Computed values

crystal  symmetry  functional  result
NaCuMgF6  P312, No. 149  r2SCAN  electron effective mass mn* (density of states) 28 m₀; effective density of states for electrons at T = 300 K 3.8e+21 cm⁻³; separation between the lowest conduction band and the next one of the same spin 0.01 eV; mh* 34 m₀; effective hole mass for density of states calculations 29 m₀; effective valence band density of states (300 K) 3.9e+21 cm⁻³
SrThN2  R-3m, No. 166  r2SCAN  electron effective mass mn* (density of states) 1.1 m₀; effective density of states for electrons at T = 300 K 3e+19 cm⁻³; energy difference between the first and second conduction bands 2.73 eV; mh* 0.92 m₀; effective hole mass for density of states calculations 2.7 m₀; effective valence band density of states (300 K) 1.1e+20 cm⁻³
KMg2Cd2As3  R-3m  r2SCAN+rVV10  electron effective mass mn* (density of states) 0.085 m₀; effective density of states for electrons at T = 300 K 6.2e+17 cm⁻³; energy difference between the first and second conduction bands 0.21 eV; mh* 0.40 m₀; effective hole mass for density of states calculations 0.91 m₀; effective valence band density of states (300 K) 2.2e+19 cm⁻³
Pd(O2)Cl2  P-1, No. 2  r2SCAN+rVV10  electron effective mass mn* (density of states) 8.8 m₀; effective density of states for electrons at T = 300 K 6.5e+20 cm⁻³; separation between the lowest conduction band and the next one of the same spin 0.00 eV; mh* 2.6 m₀; effective hole mass for density of states calculations 4.4 m₀; effective valence band density of states (300 K) 2.3e+20 cm⁻³
LiAlSe2  Pna21, No. 33  r2SCAN  electron effective mass mn* (density of states) 0.30 m₀; effective density of states for electrons at T = 300 K 4.1e+18 cm⁻³; energy difference between the first and second conduction bands 0.50 eV; mh* 1.3 m₀; effective hole mass for density of states calculations 1.6 m₀; effective valence band density of states (300 K) 5.3e+19 cm⁻³
beta-Y2NCl3  C2/m  r2SCAN  electron effective mass mn* (density of states) 1.9 m₀; effective density of states for electrons at T = 300 K 6.4e+19 cm⁻³; energy difference between the first and second conduction bands 1.34 eV; mh* 2.7 m₀; effective hole mass for density of states calculations 8.1 m₀; effective valence band density of states (300 K) 5.8e+20 cm⁻³
Na3Er3ZrS8  R-3m, No. 166  r2SCAN  electron effective mass mn* (density of states) 0.86 m₀; effective density of states for electrons at T = 300 K 2e+19 cm⁻³; energy difference between the first and second conduction bands 0.07 eV; mh* 0.88 m₀; effective hole mass for density of states calculations 2.1 m₀; effective valence band density of states (300 K) 7.7e+19 cm⁻³
TbCmV2O8  I-4m2, No. 119  r2SCAN  electron effective mass mn* (density of states) 0.70 m₀; effective density of states for electrons at T = 300 K 1.5e+19 cm⁻³; separation between the lowest conduction band and the next one of the same spin 0.60 eV; exchange splitting between the conduction band minima of the two spin channels 0.10 eV; mh* 12 m₀; effective hole mass for density of states calculations 16 m₀